HSE06 on r2SCAN+rVV10 geometries predicts that Gd-doped monoclinic HfO2 (P21/c) with Gd on 6.25% of cation sites and charge-compensating vacancies on 1.56% of O sites (epitaxial constraint: polar phase (001), biaxial strain -1%, orientation of lowest energy for this phase, 1 SQS, Hf30Gd2O63) (remark: not checked against measurements; 4f levels left out) has a HOMO energy relative to the polar Pca2_1 film, anion-aligned of -0.07 eV and a conduction band minimum relative to that of the polar Pca21 film (aligned at the anions) of 0.47 eV.
GGA-PBEsol gives Nb at the coincidence interface of Ir(111) with Ti-terminated TiN(111) (one solute atom per 1.02 nm², matched at 16:13 surface cells, rotated by 13.9°, TiN strained by 0.8% and 0.8%) (remark: the same calculation in r2SCAN missed its lab check; an idealized interface, with no sites tried inside the TiN; the conductor would break within itself first) a Rice-Wang strengthening energy per solute atom (positive = strengthening, negative = embrittling), solute remaining on the TiN surface of 3.76 eV.
harmonic transition-state theory on RPBE//rev-vdW-DF2 gives the reaction MoHCp(CO)3* → MoH(cyclo[CCHCHCHCH])(CO)3* + H* on Mo(110) precovered with 9.1 CO per nm² (1.75 nm² cell) (remark: the barrier may be too high, as the path starts above the reactants' lowest state; a lower path, on which other bonds change too, may exist; any barrier to entering the layer is left out; may be too fast, as any rise to the separated fragments isn't counted) a log10 of the reactive sticking probability at 300 °C, assuming no blocking by the layer of -29.8.
r²SCAN predicts that a freestanding NW (wire axis ∥ [110], D = 2.05 nm) of Au (Fm-3m, #225) (55 atoms per unit cell) has a bond deficit of the ideal cut normalised to the bulk bond count (r_cut = 3.5 Å) of 13 % and a proportion of under-coordinated atoms in the unrelaxed, as-cut geometry of 42 %.